Ru2GeSi [Fm-3m] by DFT-HSE06 => DOS within ~0.4 eV of E$_{F}$ 0.124 states/eV per atom